Computed values

Crystal; Space group; Theory; Formation enthalpy [eV per atom]
MoV2O7; Pa-3, No. 205; r2SCAN; -2.39